First-principles data

Crystal & Space group & Case & Method & Result \\
\hline
tetragonal VPd5As & P4/mmm & - & r²SCAN & density of states within about 0.4 eV of the Fermi level 0.511 states/eV per atom; spin polarisation near the Fermi level 56.92 %; largest spin moment on one atom 2.079 μB \\
VPd3 & Pm-3m & Cd substituting for V, 1 in 8 & HSE06 & density of states within about 0.4 eV of the Fermi level 0.622 states/eV per atom; spin polarisation near the Fermi level 41.34 %; largest spin moment on one atom 2.300 μB \\
1T-zirconium ditelluride & P-3m1 & - & LDA & density of states within about 0.4 eV of the Fermi level 0.342 states/eV per atom \\
tetragonal Sc2CoNiGa10 & P4/mmm & neutral C interstitial, 28 atoms per supercell & TM & density of states within about 0.4 eV of the Fermi level 0.338 states/eV per atom \\
Sr2FeMoO6 & I4/m & Nb substituting for Mo, 1 in 4 & r²SCAN & density of states within about 0.4 eV of the Fermi level 0.160 states/eV per atom; spin polarisation near the Fermi level -99.07 %; net spin moment of the cell 17 μB; largest spin moment on one atom 3.886 μB \\
monoclinic Mo2Mn2VCo & C2/m & - & WC & density of states within about 0.4 eV of the Fermi level 1.231 states/eV per atom; energy of mixing from Mo2Mn3Co and Mo2V3Co in the R-3m structure -36.76 meV/atom \\
orthorhombic GaAlNAs & Pmn2_1 & substitutional Sn impurity at the Al site, 1-in-8 replacement & SCAN & density of states within about 0.4 eV of the Fermi level 0.118 states/eV per atom \\
orthorhombic La2Rh3PtP4 & C222 & neutral La vacancy, 30 atoms per supercell & r2SCAN+SOC & density of states within about 0.4 eV of the Fermi level 0.507 states/eV per atom \\